A (010)-oriented surface of Ge2 Si2 Ti5 W1 (Cmmm, no. 65) (thickness t = 4.4 Å) was studied in HSE06, where its computed E_gap equals 0.00 eV.
A (11-20)-oriented surface of Ba2 Cu1 P1 Pd6 (R-3m, no. 166) (thickness t = 13.6 Å) was studied in PBEsol, where its mean density of states in a window of roughly ±0.2 eV centred on E_F equals 0.439 states/eV per atom.
ordered W0.5Mo0.5S0.5Se1.5 (R3m, no. 160) was studied in LDA, where its computed largest energy gap near the Fermi level equals 0.660 eV and its computed HOMO-LUMO energy gap ΔE_HL equals 0.660 eV.
The (010) surface of ZrVS4 (Pc) (12.0 Å film) was studied in HSE03, where its valence band maximum below the vacuum level equals 6.12 eV.
Within optB88-vdW, the (110) surface of TiRuRhAl (F-43m) (6.4 Å film) is found to have a work function φ of 4.74 eV.
Within PBEsol+DMFT, O(B) in B2 Cr1 Ir5 Sc2 (P4/mbm, no. 127) (site fraction 1/8) is found to have a maximum long-time d-shell magnetic moment in the paramagnetic phase of 2.841 μ_B and a max. instantaneous d moment of 3.212 μ_B.
Within r²SCAN-L, Mo1 S2 Te2 Zr1 (P3m1, no. 156) is found to have a mean density of states in a window of roughly ±0.4 eV centred on E_F of 0.396 states/eV per atom.
Within r2SCAN, a (001)-oriented surface of Bi1 O4 Y1 (P2/c, no. 13) (thickness t = 5.4 Å) is found to have an EA of 5.59 eV.
Within r2SCAN, Zr4VCN4 (I4mm) is found to have a mean density of states in a window of roughly ±0.2 eV centred on E_F of 0.410 states/eV per atom, a degree of spin polarisation around E_F of 42.72 % and a highest spin moment of any atom of 1.839 μ_B.
A (0001)-oriented surface of S4 Ta3 (P63/m, no. 176) (thickness t = 8.3 Å) was studied in PBEsol, where its work function φ equals 4.20 eV.
A (100)-oriented surface of ordered Sc0.25In0.5Al0.25N (I-4, no. 82) (thickness t = 9.6 Å) was studied in PBEsol, where its computed E_gap equals 0.25 eV.
Within MACE-MPA-0 (machine-learned potential), Ba1 O7 Sb2 Sr1 (Amm2, no. 38) is found to have a G_Hill of 44.82 GPa, a Hill-averaged Young's modulus of 117.8 GPa, a maximum zone-centre phonon frequency ω_max of the modelled cell of 726.0 cm^-1, a Poisson's ratio from the Hill-averaged bulk and shear moduli of 0.315, a longitudinal sound velocity v_l (polycrystalline) of 5.380 km/s and a transverse sound velocity v_t of the polycrystalline aggregate of 2.798 km/s.